Computed values

According to DD-PBE0 on HSE06 geometries, a vanadium substitutional on Si paired with a B substitutional on Si in 4H-silicon carbide (4H polytype, charge -1, spin 1/2, on the hexagonal site of Si and the quasi-cubic site of Si, about C1 symmetry, nucleus: Si with 4 C at 1.88 to 1.90 Å, 3.01 Å from the atom with the most spin) (remark: the isotropic part lacks core polarization) has an isotropic ²⁹Si hyperfine coupling a of -24.2 MHz and an axial ²⁹Si hyperfine coupling b (A∥ = a + 2b) of -1.15 MHz.